formula	case	functional	remark	y_i at T_sat(1 Torr)
gaseous Nb2Cl10 in the saturated vapor over solid Nb2Cl10	molecular solid crystallizing in C2/m, primitive cell containing 3 formula units	PBE0-D4//rev-vdW-DF2	the same calculation in rev-vdW-DF2 missed its lab check on differences between like compounds; melting and decomposition are ignored	3e-05
gaseous Ti2(C6H15NSi)2(NMe2)4 in the saturated vapor over solid Ti2(C6H15NSi)2(NMe2)4 (C6H15NSi has SMILES CC(C)(C)[Si](C)(C)[N-2])	molecular crystal, space group P21/c, 2 formula units per primitive cell	rev-vdW-DF2	this method missed its lab check on differences between like compounds; melting and decomposition are ignored; this method overstates metal-organics' vapor pressures, on average over tenfold; this functional's sublimation energies depend on the pseudopotentials	1
gaseous Sn(Me)3(OH) in the saturated vapor over solid Sn(Me)3(OH)	chain structure, space group P21, an ordered model of a disordered crystal	PBE0-D4//rev-vdW-DF2	the same calculation in rev-vdW-DF2 missed its lab check on differences between like compounds; melting and decomposition are ignored; this method overstates metal-organics' vapor pressures, on average over tenfold	1
gaseous Al2I6 in the saturated vapor over solid Al2I6	molecular crystal, space group P21/c, 2 formula units per primitive cell	r2SCAN-D4//rev-vdW-DF2	the same calculation in rev-vdW-DF2 missed its lab check on differences between like compounds; melting and decomposition are ignored; a very soft mode may overstate the entropy and pressure	1
gaseous ZnC12H29N3O in the saturated vapor over solid Zn2(C10H24N3O)2(Et)2 (C10H24N3O has SMILES CN(C)CC([O-])(CN(C)C)CN(C)C)	molecular crystal, space group P-1, 1 formula unit per primitive cell	r2SCAN-D4//rev-vdW-DF2	the same calculation in rev-vdW-DF2 missed its lab check on differences between like compounds; melting and decomposition are ignored; this method overstates metal-organics' vapor pressures, on average over tenfold	0.92
gaseous Al2(C2H7N2)2(Me)4 in the saturated vapor over solid Al2(C2H7N2)2(Me)4 (C2H7N2 has SMILES CN(C)[NH-])	hypothetical molecular solid isotypic with the gallium analogue, P-1, Z(primitive) = 1	PBE0-D4//rev-vdW-DF2	the same calculation in rev-vdW-DF2 missed its lab check on differences between like compounds; melting and decomposition are ignored; this method overstates metal-organics' vapor pressures, on average over tenfold; a very soft mode may overstate the entropy and pressure	1
gaseous Al(tmeda)H3 in the saturated vapor over solid Al(tmeda)H3	infinite chains, sp. gr. P21/c, primitive cell containing 4 f.u.	PBE0-D4//rev-vdW-DF2	the same calculation in rev-vdW-DF2 missed its lab check on differences between like compounds; melting and decomposition are ignored; this method overstates metal-organics' vapor pressures, on average over tenfold	1
gaseous CuC10H21N2 in the saturated vapor over solid Cu2(C10H21N2)2 (C10H21N2 has SMILES CCC(C)N=C(C)[N-]C(C)CC)	molecular crystal in C2/c with Z = 2 in the primitive cell, ordered approximant of a disordered structure	rev-vdW-DF2	this method missed its lab check on differences between like compounds; melting and decomposition are ignored; this method overstates metal-organics' vapor pressures, on average over tenfold; the crystal's structure is less sure, from a coarse mesh; a very soft mode may overstate the entropy and pressure; this functional's sublimation energies depend on the pseudopotentials	2.2e-17
gaseous Ga3(NMe2)3H6 in the saturated vapor over solid Ga3(NMe2)3H6	molecular solid crystallizing in P21/c, primitive cell containing 4 formula units	PBE0-D4//rev-vdW-DF2	the same calculation in rev-vdW-DF2 missed its lab check on differences between like compounds; melting and decomposition are ignored; this method overstates metal-organics' vapor pressures, on average over tenfold	1
gaseous AlC4Cl2H10NO in the saturated vapor over solid Al2(dmae)2Cl4	molecular crystal, space group P21/c, 2 formula units per primitive cell, hypothetical packing copied from the Ga analogue	PBE0-D4//rev-vdW-DF2	the same calculation in rev-vdW-DF2 missed its lab check on differences between like compounds; melting and decomposition are ignored; this method overstates metal-organics' vapor pressures, on average over tenfold	0.00056
gaseous GaC12H27O3 in the saturated vapor over solid Ga2(OtBu)6	molecular crystal, space group P-1, 1 formula unit per primitive cell, hypothetical packing copied from the In analogue, an ordered model of a disordered crystal	r2SCAN+rVV10//rev-vdW-DF2	the same calculation in rev-vdW-DF2 missed its lab check on differences between like compounds; melting and decomposition are ignored	4e-05
gaseous ZnC12H24N2S4 in the saturated vapor over solid Zn2(C6H12NS2)4 (C6H12NS2 has SMILES CCN(C(=S)[S-])C(C)C)	molecular solid crystallizing in P21/c, primitive cell containing 2 formula units	rev-vdW-DF2	this method missed its lab check on differences between like compounds; melting and decomposition are ignored; this method overstates metal-organics' vapor pressures, on average over tenfold; this functional's sublimation energies depend on the pseudopotentials	1